Simulation summary

compound & symmetry & functional & remark & ΔHf [eV/atom] \\
\hline
Ru2Co4Ni & R3m & optPBE-vdW & doubtful: it includes the strain energy of another functional's geometry & 0.17 \\